Computed values

Q: What does DFT-r2SCAN give for the BaPdZnSb2 (1 1 0) surface (space group P4/nmm) (9.5 Å slab)?
A: The electron work function is 3.58 eV.

Task: estimate the DFT-PBEsol result for the neutral point defect v_O (5-fold site) in Ba2YZrO6 (space group C2/m) (calculated in a cell of 30 atoms).
Answer: near-Fermi-level density of states (DOS, window half-width ≈ 0.4 eV) 0.645 states/eV per atom

Task: estimate the DFT-HSE06 result for a free-standing 2D crystal of ZrTeS4.
Answer: calculated max. energy gap near E_F 1.783 eV and calculated highest occupied to lowest unoccupied eigenvalue gap 1.783 eV

Task: estimate the DFT-r2SCAN result for the ScPd4Au5 (0 0 1) surface (space group P-1) (12.1 Å slab).
Answer: surface energy 1.33 J m⁻²

Task: estimate the AM05 result for MoAl12 (space group Im-3).
Answer: near-Fermi-level density of states (DOS, window half-width ≈ 0.4 eV) 0.342 states/eV per atom

Task: estimate the DFT-PBEsol result for a neutral Sc-on-In antisite (site 3 of 3) in Sc2In3Ga3N8 (space group P3m1) (48-atom cell, from the pure elements).
Answer: E_form -3.53 eV

Q: What does HSE12s+SOC give for the WMoCr (1 0 0) surface (space group P4/nmm) (7.6 Å slab)?
A: The calculated band-gap energy is 0.00 eV.

Task: estimate the DD-RSH-CAM result for CsZn4P2As (space group P4/mmm).
Answer: calculated max. energy gap near E_F 1.232 eV and calculated highest occupied to lowest unoccupied eigenvalue gap 1.232 eV

Task: estimate the DFT-r2SCAN result for Pt2NiCu4 (space group C2/m).
Answer: cell volume per atom 12.7 Å^3/atom

Q: What does DFT-HSE06 give for pucherite (BVO)?
A: The ΔE_f is -1.96 eV per atom.

Q: What does DFT-r2SCAN give for the neutral point defect v_Ba in Ba2LaZrO6 (space group C2/m) (calculated in a cell of 30 atoms) (remark: doubtful: the cells may differ in a second way, such as a distortion that only some of them made, so their differences needn't come from the stated change)?
A: The near-Fermi-level density of states (DOS, window half-width ≈ 0.4 eV) is 0.863 states/eV per atom.

Q: What does rSCAN give for the point defect P_O (site 1 of 3) in brownmillerite-type Sr2In2O5 (1/20 substitution)?
A: The net spin magnetization integrated over the cell is 1 μB and the maximum site-projected spin moment is 0.367 μB.

Task: estimate the DFT (LDA) result for Sn4CdHg3Se8 (space group R3m) (remark: doubtful).
Answer: hole effective mass (harmonic mean over directions) 0.664 m₀

Q: What does vdW-DF give for the (10-10) surface of Sc3Au2CuZn3 (space group P-62m) (18.2 Å film)?
A: The near-Fermi-level density of states (DOS, window half-width ≈ 0.2 eV) is 0.801 states/eV per atom.

Task: estimate the DFT-HSE06 result for the point defect Fe_In in InSiTe3 (space group P-31m) (1/6 substitution) (remark: doubtful: it includes the strain energy of another functional's geometry).
Answer: energy of substitution 0.79 eV

Task: estimate the DFT-HSE06 result for the point defect Hf_Sc in ScNbAs (space group P4/nmm) (1/8 substitution).
Answer: energy of substitution 0.35 eV

Task: estimate the DFT-HSE06 result for calcium zirconium oxide (space group R3c).
Answer: calculated direct gap E_g,dir 6.172 eV and hole effective mass (harmonic mean over directions) 2.322 m₀

Q: What does DFT-PBEsol give for Li2BrI (space group I-42d)?
A: The static dielectric constant ε_0 is 5.0.

Task: estimate the SevenNet-l3i5 (machine-learned potential) result for the neutral point defect v_Pd (site 5 of 7) in PtPd14Bi (space group Amm2) (32 atoms per supercell, pure elements as reference).
Answer: E_form 1.13 eV

Q: What does DFT-HSE06 give for the Y3AuZn2 (11-20) surface (space group P-3m1) (5.0 Å slab)?
A: The electron work function is 3.44 eV.

Q: What does DFT-r2SCAN give for the Rh4Pt5 (1 1 0) surface (space group I4/mmm) (11.6 Å slab)?
A: The mean NN distance is 2.688 angstrom, the film thickness measured between the outermost atomic centers is 9.572 angstrom and the minimum distance between any two atoms is 2.661 angstrom.

Task: estimate the r²SCAN+D3(BJ) result for ZrTi2SnSe8 (space group P2/m).
Answer: ΔE_f -1.10 eV per atom

Task: estimate the DFT-PBEsol result for LaScZn8Ga4 (space group C2/m).
Answer: cell volume per atom 16.7 Å^3/atom

Q: What does DFT-r2SCAN give for the point defect Bi_Sn (site 1 of 3) in Sn3Ge11Si2 (space group P3m1) (1/9 substitution)?
A: The length of lattice vector a is 4.123 angstrom, the c-axis length is 27.01 angstrom, the doped-site bond distance d_avg, averaged over the 4 nearest neighbours is 2.716 angstrom and the volume change per atom is 0.890 %.

Task: estimate the PET-OMAD-S (machine-learned potential) result for NaTlCl4 (space group I41/a).
Answer: ΔE_f -1.08 eV per atom

Q: What does HSE03 give for the CaLaCuTe3 (0 1 0) surface (space group P2_1/m) (8.6 Å slab)?
A: The calculated direct gap E_g,dir is 1.898 eV.

Task: estimate the HISS result for the Pt3Pd (0001) surface (space group P6_3/mmc) (4.6 Å slab) (remark: doubtful).
Answer: electron work function 5.57 eV

Q: What does WC give for a neutral Zr-on-Ba antisite (14-fold site) in Ba2ZrTiN4 (space group P4mm) (32-atom cell) (remark: doubtful)?
A: The net spin magnetization integrated over the cell is 0.416 μB and the maximum site-projected spin moment is 0.053 μB.

Q: What does optB88-vdW give for the point defect Zn_Pt in Hf4PtPd (space group P4/mmm) (1/4 substitution) (remark: doubtful: it includes the strain energy of another functional's geometry)?
A: The energy of substitution is 1.90 eV.

Q: What does DFT-PBEsol give for Cd substituting for Sr (8-fold site) in SrHfO3 (space group Cmcm) (1 in 8) (remark: doubtful: the cell's symmetry or starting geometry may have kept it from a lower structure)?
A: The energy of substitution is 5.03 eV.

Q: What does DFT-PBEsol give for Na4Zn2FeCuF12 (space group Cm) (remark: doubtful)?
A: The DOS spin polarization near E_F is -93.16 %.

Task: estimate the HISS+SOC result for the SrPdSb (11-20) surface (space group P-6m2) (9.1 Å slab).
Answer: calculated band-gap energy 0.00 eV